Simulation summary

formula  space group  system  functional  remark  result  measured
ZrTiSb2  P21  -  DFT (r2SCAN)  -  shortest interatomic distance 2.836 angstrom  -
monoclinic CdAg2SiS3Te  Cm, no. 8  -  DFT (r2SCAN)  -  calculated band gap 1.0 eV  -
1T-HfS2  P-3m1  Re substituting for Hf, 1 in 9  rVV10  -  total spin moment ms of the cell 3 μB; largest on-site spin moment 1.751 μB  -
tetragonal InAgAu  I4mm, no. 107  -  hybrid DFT (HSE06)  -  mean density of states in a window of roughly ±0.4 eV centred on EF 0.285 states/eV per atom  -
tetragonal GaInB2N4  I-42m, no. 121  neutral Ga antisite on the B site, supercell size: 72 atoms  hybrid DFT (HSE06)  -  calculated largest gap near EF 3.302 eV; calculated E_LUMO − E_HOMO 3.302 eV  -
Sn2GeTeSe3  Cm  -  DFT (r2SCAN)  -  mean density of states in a window of roughly ±0.4 eV centred on EF 0.330 states/eV per atom; maximum zone-centre vibrational frequency of the computational cell 191.7 cm^-1; Sn2GeTe4–Sn2GeSe4 mixing energy (C2/m endmembers as reference) 11.42 meV atom⁻¹  -
RhCo3Al4  P4/mmm  -  PBEsol+DMFT  -  largest screened d-shell local moment in the paramagnetic phase 0.184 μB; largest equal-time local magnetic moment of any d shell 1.333 μB  -
TiAlCoCu2  Cmcm  -  PBEsol+DMFT  -  calculated band gap 0.0 eV  -
Hf5RhSb2  I4/mcm  -  PET-MAD-S 1.6 (machine-learned potential)  without LO-TO splitting  highest phonon wavenumber at q = 0 (without LO–TO splitting) 229 cm^-1  -
orthorhombic Mo2BC  Cmcm, no. 63  N dopant on a C site, 1 out of 8  hybrid DFT (HSE06)  -  mean density of states in a window of roughly ±0.4 eV centred on EF 0.304 states/eV per atom  -
tetragonal W2B  I4/mcm, no. 140  -  hybrid DFT (HSE06)  -  mean density of states in a window of roughly ±0.4 eV centred on EF 0.414 states/eV per atom  -
orthorhombic Cu2SiS3  Cmc2_1, no. 36  Ga dopant on a Cu site, 1 out of 12  DFT (r2SCAN)  -  a-axis length 10.96 angstrom; b lattice parameter 6.393 angstrom; unit cell dimension c 6.085 angstrom; mean dopant-site bond length (CN = 4) 2.520 angstrom; relative change in volume per atom 1.858 %  -
Li3Sb  Immm  -  DFT (r2SCAN)  -  a-axis length 4.630 angstrom; b lattice parameter 4.632 angstrom; unit cell dimension c 6.534 angstrom; mass density 3.378 g/cc; avg. NN distance rNN 2.833 angstrom; mean bond length at the Sb site for 8-fold coordination 2.834 angstrom  Li3Sb (phase not stated): density 3.2 g/cm³ (290 K)
orthorhombic RuMn5Nb6  Immm, no. 71  neutral vacancy on the Mn sublattice (site 1 of 3), supercell size: 24 atoms  DFT-PBEsol  -  mean density of states in a window of roughly ±0.4 eV centred on EF 0.591 states/eV per atom  -
orthorhombic Na2CsH2F  Immm, no. 71  (010) face, 11.5-Å-thick slab  HISS+SOC  -  calculated band gap 4.2 eV  -
trigonal CoRu2  P-3m1, no. 164  Fe dopant on a Ru site, 1 out of 18  HSE12s  -  mean density of states in a window of roughly ±0.4 eV centred on EF 0.495 states/eV per atom; spin polarisation in the vicinity of the Fermi level 3.69 %; largest on-site spin moment 3.690 μB  -
orthorhombic GaIn2P3  Pmm2, no. 25  neutral vacancy on the Ga sublattice, supercell size: 24 atoms, reference: pure elements  hybrid DFT (HSE06)  doubtful: it includes the strain energy of another functional's geometry  E_form 5.3 eV  -
Ga2S2Te  -  I dopant on a Te site in a sheet, 1 out of 12  DFT (r2SCAN)  -  substitutional energy -0.4 eV  -
cubic InPdPtY  F-43m, no. 216  Zn dopant on a Pt site, 1 out of 8  DFT-PBEsol  -  substitutional energy 1.2 eV  -
monoclinic Zn2Pb3S5  Cm, no. 8  -  hybrid DFT (HSE06)  -  calculated largest gap near EF 1.483 eV; calculated E_LUMO − E_HOMO 1.483 eV  -
orthorhombic ZrCa2O4  Pbam, no. 55  (100) face, 11.4-Å-thick slab  SevenNet-l3i5 (machine-learned potential)  -  γ_surf 1.2 J m⁻²  -
trigonal SnZrScC  P-3m1, no. 164  neutral vacancy on the Sn sublattice, supercell size: 32 atoms  DFT (r2SCAN)  -  average displacement of first-nearest-neighbor atoms away from the defect site 0.005 angstrom; maximum change in position of a host atom 0.058 angstrom  -
tetragonal Hf4MgN5  I4/m, no. 87  (100) face, 10.6-Å-thick slab  r2SCAN+D3(BJ)-ATM  doubtful: it includes the strain energy of another functional's geometry  γ_surf 2.5 J m⁻²  -
trigonal TiZr2Se6  P-31m, no. 162  -  r2SCAN+D3(BJ)  -  mean atomic volume 24 Å³/atom  -